Computed values

NaTe6 in C2/c, #15 | r2SCAN+rVV10 | Te 5s partial density of states at the Fermi level per eV per Te atom 0.007 | Te 5p partial density of states at the Fermi level per eV per Te atom 0.14